Formula & Symmetry & Theory & Result \\
\hline
Li$_{11}$FeW$_{7}$O$_{28}$ & Cm & Boltzmann equation in r2SCAN+U & share of the lattice thermal conductivity that is tunnelling between modes at 300 K by the Boltzmann equation in r2SCAN+U 32.70 %; mean width of the phonons, as a share of their frequency, at 300 K by the Boltzmann equation in r2SCAN+U 3.97 % \\
Ni$_{15}$Ti$_{4}$O$_{24}$ & P$\bar{3}$m1 & Boltzmann equation in r2SCAN+U & share of the lattice thermal conductivity that is tunnelling between modes at 300 K by the Boltzmann equation in r2SCAN+U 4.92 %; mean width of the phonons, as a share of their frequency, at 300 K by the Boltzmann equation in r2SCAN+U 1.37 % \\
SrLaFeSnO6 & Pc & Boltzmann equation in r2SCAN+U & share of the lattice thermal conductivity that is tunnelling between modes at 300 K by the Boltzmann equation in r2SCAN+U 12.57 %; mean width of the phonons, as a share of their frequency, at 300 K by the Boltzmann equation in r2SCAN+U 2.84 % \\
fingerite (Cu$_{11}$V$_{6}$O$_{26}$) & - & Boltzmann equation in r2SCAN+U & share of the lattice thermal conductivity that is tunnelling between modes at 300 K by the Boltzmann equation in r2SCAN+U 30.56 %; mean width of the phonons, as a share of their frequency, at 300 K by the Boltzmann equation in r2SCAN+U 3.39 % \\
spinel CoGa$_{2}$O$_{4}$ & - & Boltzmann equation in r2SCAN+U & share of the lattice thermal conductivity that is tunnelling between modes at 300 K by the Boltzmann equation in r2SCAN+U 3.35 %; mean width of the phonons, as a share of their frequency, at 300 K by the Boltzmann equation in r2SCAN+U 1.54 % \\
VSbO$_{5}$ & C2/c & Boltzmann equation in r2SCAN+U & share of the lattice thermal conductivity that is tunnelling between modes at 300 K by the Boltzmann equation in r2SCAN+U 9.05 %; ratio of the best direction's lattice thermal conductivity to the worst's at 300 K by the Boltzmann equation in r2SCAN+U 1.72; lattice thermal conductivity in its worst direction at 300 K by the Boltzmann equation in r2SCAN+U 3.34 W/(m K); mean width of the phonons, as a share of their frequency, at 300 K by the Boltzmann equation in r2SCAN+U 2.48 %; mean lattice thermal conductivity at 300 K by the Boltzmann equation in r2SCAN+U 4.36 W/(m K); mean lattice thermal conductivity in r2SCAN+U at 300 K in grains of 20 nm 2.79 W/(m K) \\
Cu5O2(AsO4)2 & P-1 & Boltzmann equation in r2SCAN+U & share of the lattice thermal conductivity that is tunnelling between modes at 300 K by the Boltzmann equation in r2SCAN+U 18.00 %; mean width of the phonons, as a share of their frequency, at 300 K by the Boltzmann equation in r2SCAN+U 4.00 % \\
SnVO(PO4) & P-1 & Boltzmann equation in r2SCAN+U & share of the lattice thermal conductivity that is tunnelling between modes at 300 K by the Boltzmann equation in r2SCAN+U 14.63 %; mean width of the phonons, as a share of their frequency, in r2SCAN+U at 300 K 2.8 % \\
α-Mg$_{2}$V$_{2}$O$_{7}$ & - & Boltzmann equation in r2SCAN+U & share of the lattice thermal conductivity that is tunnelling between modes at 300 K by the Boltzmann equation in r2SCAN+U 8.93 %; ratio of the best direction's lattice thermal conductivity to the worst's at 300 K by the Boltzmann equation in r2SCAN+U 1.21; lattice thermal conductivity in its worst direction at 300 K by the Boltzmann equation in r2SCAN+U 6.12 W/(m K); mean width of the phonons, as a share of their frequency, at 300 K by the Boltzmann equation in r2SCAN+U 1.43 %; mean lattice thermal conductivity in r2SCAN+U at 300 K 6.96 W/(m K) \\
VB$_{2}$O$_{4}$ & C2/c & Boltzmann equation in r2SCAN+U & share of the lattice thermal conductivity that is tunnelling between modes at 300 K by the Boltzmann equation in r2SCAN+U 0.82 %; mean width of the phonons, as a share of their frequency, at 300 K by the Boltzmann equation in r2SCAN+U 0.48 % \\
La2NiTiO6 & P21/c & Boltzmann equation in r2SCAN+U & share of the lattice thermal conductivity that is tunnelling between modes at 300 K by the Boltzmann equation in r2SCAN+U 10.65 %; mean width of the phonons, as a share of their frequency, in r2SCAN+U at 300 K 2.9 % \\
monoclinic double perovskite Lu$_{2}$NiMnO$_{6}$ & - & Boltzmann equation in r2SCAN+U & share of the lattice thermal conductivity that is tunnelling between modes at 300 K by the Boltzmann equation in r2SCAN+U 5.82 %; mean width of the phonons, as a share of their frequency, at 300 K by the Boltzmann equation in r2SCAN+U 1.76 % \\
Cr$_{2}$O(PO$_{4}$) & C2/c & Boltzmann equation in r2SCAN+U & share of the lattice thermal conductivity that is tunnelling between modes at 300 K by the Boltzmann equation in r2SCAN+U 7.05 %; mean width of the phonons, as a share of their frequency, at 300 K by the Boltzmann equation in r2SCAN+U 1.84 % \\
Cu$_{5}$FeO$_{8}$ & F$\bar{4}$3m & Boltzmann equation in r2SCAN+U & share of the lattice thermal conductivity that is tunnelling between modes at 300 K by the Boltzmann equation in r2SCAN+U 2.00 %; mean width of the phonons, as a share of their frequency, in r2SCAN+U at 300 K 1.3 % \\
FeAlO$_{3}$ & R$\bar{3}$ & Boltzmann equation in r2SCAN+U & share of the lattice thermal conductivity that is tunnelling between modes at 300 K by the Boltzmann equation in r2SCAN+U 2.72 %; mean width of the phonons, as a share of their frequency, at 300 K by the Boltzmann equation in r2SCAN+U 1.23 % \\
La5Mo2O12 & C2 & Boltzmann equation in r2SCAN+U & share of the lattice thermal conductivity that is tunnelling between modes at 300 K by the Boltzmann equation in r2SCAN+U 10.53 %; mean width of the phonons, as a share of their frequency, in r2SCAN+U at 300 K 2.8 % \\